DFT results

| Compound | Case | Theory | Remark | log10 of the W(110)/Si$_3$N$_4$ uptake rate ratio at 150 °C |
|---|---|---|---|---|
| bare W(110) versus amorphous Si$_3$N$_4$ with 4.3 NH$_2$ and 4.3 NH per nm² | initial uptake of Mo(CO)6 after the inhibitor trimethoxy(propyl)silane (100 Pa; a layer with a one-molecule gap in each cell wherever it stays), P$_{prec}$ = 10 Pa | transition-state theory on optB88-vdW//r2SCAN+rVV10 (no better than guessing on published processes) | r2SCAN+rVV10 missed its lab check on sticking probabilities; first steps on ideal surfaces, not a film's selectivity; one patch of a glass that a learned potential made; the slab has a lower form; this approach missed its lab check on selectivity | 10.4 |